Q: What does HSE give for the (110) surface of Ta5WRu4 (P4/mmm) (9.0 Å film)?
A: The electron work function is 4.7 eV.

Task: estimate the HSE result for a thin film exposing the (11$\bar{2}$0) face of Sr$_2$Ba$_5$ (about 10 Å thick ({110} on the underlying cubic axes), with Ca for the outermost Ba).
Answer: electron work function 2.6 eV

Task: estimate the GGA-PBEsol result for a thin film exposing the (110) face of Cr$_2$W$_6$V$_3$ (about 8 Å thick (on the ordered crystal's own axes), with Mo for the outermost Cr).
Answer: electron work function 4.6 eV

Q: What does LDA give for a 2D sheet of MnV$_2$Br$_6$ (C2/m) (2 layers) (remark: not the ground state)?
A: The electron work function is 4.6 eV.

Task: estimate the GGA-PBEsol result for a (001) film of Nb2W (about 10 Å thick).
Answer: electron work function 3.9 eV

Q: What does r²SCAN+SOC give for CuPdHf(110) surface (P4/mmm) (4.7 Å film)?
A: The electron work function is 4.2 eV.

Task: estimate the r²SCAN result for Ga$_2$ZnY$_3$(110) surface (P4/mmm) (9.9 Å film).
Answer: electron work function 3.6 eV

Q: What does r²SCAN give for ZnY$_6$Se$_5$(010) surface (C2/m) (6.1 Å film)?
A: The electron work function is 2.8 eV.

Q: What does r²SCAN give for MnSrSi(100) surface (P4/nmm) (5.9 Å film) (remark: doubtful)?
A: The electron work function is 2.9 eV.

Task: estimate the MGGAC result for VTi$_2$C$_3$(100) surface (I4/mmm) (9.0 Å film).
Answer: electron work function 4.1 eV

Task: estimate the HSE result for AlAg$_2$(100) surface (P4/nmm) (10.0 Å film).
Answer: electron work function 4.1 eV

Q: What does rMS-RPBEl give for PtIrTiMg(100) surface (I$\bar{4}$m2) (6.2 Å film)?
A: The electron work function is 4.3 eV.

Task: estimate the GGA-PBEsol result for a thin film exposing the (100) face of PdLa$_3$ (about 7 Å thick, with Ce for the outermost La).
Answer: electron work function 3.0 eV

Task: estimate the HSE12s result for AlCu$_3$Nb$_2$(10$\bar{1}$0) surface (P6$_3$/mmc) (8.5 Å film) (remark: doubtful).
Answer: electron work function 3.7 eV

Task: estimate the HSE result for Zn$_2$AuLaGe(100) surface (I4mm) (6.3 Å film) (remark: doubtful: the cell's symmetry or starting geometry may have kept it from a lower structure).
Answer: electron work function 3.8 eV

Task: estimate the r²SCAN result for AlBAs$_2$(11$\bar{2}$0) surface (R3m) (5.5 Å film) (remark: doubtful).
Answer: electron work function 5.2 eV

Task: estimate the LDA result for In$_5$P$_2$Sb$_3$(010) surface (Immm) (11.5 Å film).
Answer: electron work function 4.6 eV

Q: What does HSE give for a thin film exposing the (110) face of InZn$_2$Mg$_3$ (about 9 Å thick (on the ordered crystal's own axes), with Ca for the outermost Mg)?
A: The electron work function is 3.1 eV.

Task: estimate the HSEsol result for AgGdSi(10$\bar{1}$0) surface (P$\bar{6}$2m) (12.1 Å film) (remark: doubtful: the k-mesh, or the interpolation on it, may be too coarse).
Answer: electron work function 2.8 eV

Task: estimate the r²SCAN result for Ni$_2$LaSbN(100) surface (Cmcm) (5.6 Å film).
Answer: electron work function 4.1 eV

Task: estimate the HISS result for the (100) surface of BaPdSi3 (I4mm) (8.7 Å film).
Answer: electron work function 3.6 eV

Task: estimate the LDA result for In$_4$Hf$_3$(100) surface (P4/mbm) (15.2 Å film).
Answer: electron work function 4.1 eV

Q: What does MS-B86bl give for Zn$_5$Zr$_4$Ca(110) surface (P4/mmm) (9.5 Å film)?
A: The electron work function is 3.7 eV.

Q: What does HSE12s give for a 2D sheet of PtTaS$_2$Se$_2$ (Cm) (4 layers) (remark: doubtful)?
A: The electron work function is 4.8 eV.

Task: estimate the r²SCAN result for AuPdCa$_2$(010) surface (P2$_1$/m) (6.7 Å film).
Answer: electron work function 3.2 eV

Q: What does BEEF-vdW give for GaNi$_2$Sc$_3$(110) surface (P4/mmm) (4.5 Å film)?
A: The electron work function is 3.4 eV.

Task: estimate the GGA-PBEsol result for Al$_4$FeLa(001) surface (Pmma) (6.9 Å film).
Answer: electron work function 3.2 eV

Task: estimate the HSE result for NbTaC$_2$(100) surface (P4/nmm) (4.7 Å film).
Answer: electron work function 4.0 eV

Task: estimate the HSE result for a (010)-oriented Hf2NbWC4 surface (#12) (slab thickness = 6.3 Å).
Answer: electron work function 3.7 eV

Task: estimate the r²SCAN+rVV10 result for Sn$_2$NiLa$_6$(111) surface (Fm$\bar{3}$m) (11.7 Å film).
Answer: electron work function 2.8 eV

Q: What does r²SCAN+D4 give for InLaO(100) surface (P4/nmm) (6.1 Å film)?
A: The electron work function is 2.8 eV.

Task: estimate the GGA-PBEsol result for AlNb$_2$Ta(110) surface (P4/mmm) (4.8 Å film).
Answer: electron work function 4.7 eV